First-principles data

* BaSe2 [I4/mmm]: r²SCAN+rVV10 E_hull 78 meV per atom, E_coh 4.11 eV atom⁻¹, ρ 5.05 g/cm³; vs measured: BaSe2 (ThC2 type, C2/c): density 4.94 g/cm³ (X-ray diffraction)
* Ca2SrBaS4(110) surface [Imma, no. 74], Ca2SrBaS4-terminated, with Ca2SrBaS4 beneath, from the bulk band edges: r²SCAN+rVV10 E_vac − E_VBM 4.75 eV
* Na2MnS2O8(111) surface [C2/c, no. 15], Na-terminated, with O beneath: r²SCAN+U energy separation of unfilled surface states below the conduction-band bottom 0.70 eV, mean of the two principal surface stresses (tension positive) 0.2 N/m
* anatase TiO2 [I41/amd], F on O's site next to a vacancy of Ti: HSE (remark: the host may rearrange around F_O–v_Ti(+1); the host may rearrange around F_O–v_Ti(0)) metastable trap level Et − Ev (+1/0) 2.04 eV, metastable donor ionization energy (+1/0) 1.61 eV
* 4H-carborundum, Mg–Ti defect pair (Mg_{Si}–Ti_{Si}): r²SCAN complex binding energy for Mg_{Si}^+1 + Ti_{Si}^0 -> (Mg_{Si}–Ti_{Si})^+1 (isolated defects minus complex) -0.07 eV, complex binding energy for Mg_{Si}^0 + Ti_{Si}^0 -> (Mg_{Si}–Ti_{Si})^0 (isolated defects minus complex) 0.08 eV, complex binding energy for Mg_{Si}^-1 + Ti_{Si}^0 -> (Mg_{Si}–Ti_{Si})^-1 (isolated defects minus complex) 0.13 eV, complex binding energy for Mg_{Si}^-2 + Ti_{Si}^0 -> (Mg_{Si}–Ti_{Si})^-2 (isolated defects minus complex) 0.19 eV
* Ti5Al2C3 [R-3m], (01-12) surface, ending in half a plane of TiC over Al: r²SCAN surface formation energy 2.71 J/m2
* Ir3Si7(110) surface [Im-3m, no. 229], IrSi-terminated, with Si beneath, from the bulk band edges: HSE E_vac − E_VBM 4.96 eV
* Sn2Bi2Te5 [P-3m1, no. 164]: r²SCAN+rVV10 volume 33.9 Å^3/atom
* AgCuCdSiTe4 [I-4], Cd vacancy, in the growth that favours it most: r²SCAN+rVV10 with HSE06 band edges (remark: further charges may be stable) charge-state 0 formation energy (EF at the VB maximum) 1.35 eV, charge-state -1 formation energy (EF at the VB maximum) 1.39 eV, charge-state -2 formation energy (EF at the VB maximum) 1.54 eV
* monoclinic ZrO2 [P21/c], C on O's site next to Sc on Zr's site: HSE (remark: C_O–Sc_Zr(+3) has rearranged away from the named sites) total magnetic moment in charge state +3 0 μ_B
* hexagonal calcium monoaluminate(11-20) surface, Ca6O6-terminated, with O beneath, from the bulk band edges: HSE conduction band minimum below the vacuum level 0.37 eV
* SbAsTeSe2 [R3m, no. 160], self-trapped hole (STH): r²SCAN+rVV10 (remark: no self-trapped carrier was found) trapping energy E_trap 0.00 eV
* Ag5YSr2S6 [C2/m, no. 12], S monovacancy (V_{S}), lattice site 4i, frac. coords [0.16, 0, 0.11]: r²SCAN with HSE06 band edges no. of unpaired e⁻ (charge +2) 0.00, no. of unpaired e⁻ (charge 0) 0.00, no. of unpaired e⁻ (charge -1) 1
* GaRh2BaGe(101) surface [I4mm, no. 107], Ge-terminated, with Rh beneath and, on the other side, Ga-terminated, with Rh beneath: r²SCAN surface energy averaged over both terminations 1.24 J/m2, mean direction-averaged surface stress (tensile positive) 0.2 N/m
* Cd3Ag2P10 [R3m, no. 160], P monovacancy (V_{P}), at (0.18, 0.82, 0.24) on the 9b Wyckoff position: HSE trap level Et − Ev (+1/0) 1.08 eV, donor ionization energy (+1/0) 0.45 eV, acceptor ionization energy (0/-1) 1.19 eV, trap depth Ec − Et (0/-1) 0.33 eV
* SrMgAu2Ga [I-4m2], (001) surface, ending in half a plane of Au over Sr and, on the other side, ending in half a plane of Au over MgGa: r²SCAN surface energy averaged over both terminations 0.94 J/m2, mean direction-averaged surface stress (tensile positive) 0.4 N/m
* CrInSr3O6 [R-3c, no. 167]: r²SCAN+U calculated bandgap energy 2.64 eV
* BaCa6O17P4(01-12) surface [R-3m, no. 166], terminated by half a layer of BaO, with 2 O beneath: r²SCAN displacement of surface barium atoms away from the middle of the slab -0.43 Å, displacement of surface oxygen atoms away from the middle of the slab -0.57 Å
* Sr3SbBO3 [P6_3/mmc, no. 194], Sb monovacancy (V_{Sb}): r²SCAN with HSE06 band edges free-to-bound emission linewidth at 300 K (electron capture in charge state +2) 0.40 eV
* InCd2AgSe4 [I-42m, no. 121], In antisite on the Cd site (In_{Cd}): r²SCAN+rVV10 with HSE06 band edges trap level Et − Ev (+1/0) 1.18 eV, donor ionization energy (+1/0) 0.01 eV
* delta2-molybdenum mononitride(10-11) surface, Mo-terminated, with N beneath: r²SCAN work function φ 3.94 eV; vs measured: MoN (phase not stated): work function 5.33 eV (capacitor top electrode material)
* Sn4SrTe5(103) surface [Immm, no. 71], SnTe-terminated, with SnTe and SrTe beneath: r²SCAN+rVV10 surface formation energy 0.36 J/m2
* Co2Y3Ge4(001) surface [C2/m, no. 12], Ge-terminated, with Y beneath and, on the other side, Y-terminated, with Co beneath: r²SCAN surface energy averaged over both terminations 1.19 J/m2, mean direction-averaged surface stress (tensile positive) 1.8 N/m
* Bi2OS2 [P4/nmm, no. 129], Bi antisite on the S site (Bi_{S}), multiplicity 2, Wyckoff letter c, fractional position 0.25, 0.25, 0.39: r²SCAN+rVV10 with HSE06 band edges (remark: further charges may be stable) ZPL position for hole capture by a center of charge -1 0.66 eV, structural relaxation energy after a defect of charge -1 captures a hole 0.17 eV, peak emission energy Eem for hole capture at charge -1 (if radiative) 0.50 eV, emission FWHM at 300 K for hole capture in charge state -1 0.22 eV
* lutetium molybdate [Pbcn, no. 60], Ce at the Lu position (Ce_{Lu}): r²SCAN with HSE06 band edges ZPL position for hole capture by a center of charge 0 3.18 eV, structural relaxation energy after a defect of charge 0 captures a hole 1.03 eV, mean phonon energy Eph for capture of a hole by the 0 charge state 85 meV, lower bound to the Huang-Rhys S factor for hole capture at a centre in charge state 0 12.1, classical activation barrier to radiationless hole capture at a centre of charge 0 1.11 eV, peak emission energy Eem for hole capture at charge 0 (if radiative) 2.14 eV
* PdP2 [C2/c], (001) surface, ending in half a plane of Pd over P: r²SCAN surface formation energy 1.48 J/m2
* C15H18N2O2S [P-1, no. 2], H monovacancy (V_{H}), Wyckoff 2i, x = 0.38, y = 0.48, z = 0.26, at equilibrium with the decomposition phases: r²SCAN+rVV10 with HSE06 band edges midgap formation energy 1.36 eV
* minrecordite CaZnC2O6(01-12) surface, terminated by half a layer of O, with C, O, half a layer of O and CaZn beneath, from the bulk band edges: r²SCAN conduction band minimum below the vacuum level 2.62 eV
* Sc0.5Bi0.5VO4 [I41/amd], random alloy: r²SCAN mean first-shell distance R for Sc–O pairs 2.29 Å, mean first-shell distance R for Bi–O pairs 2.42 Å
* CaPdIn [Pnma], dilute Si solute: r²SCAN (remark: it replaces In) E_sol at the solubility limit 0.44 eV, solute misfit volume -10.2 Å³ per solute atom
* Be2PN3 [Cmc2_1, no. 36], N monovacancy (V_{N}), Wyckoff position 8b at (0.16, 0.17, 0.38), most favourable chemical potential limit for the defect: r²SCAN with HSE06 band edges (remark: further charges may be stable) midgap formation energy 2.29 eV
* HgMgS2(31-3) surface [Cm, no. 8], HgMgS2-terminated, with HgMgS2 beneath, from the bulk band edges: r²SCAN E_vac − E_VBM 6.10 eV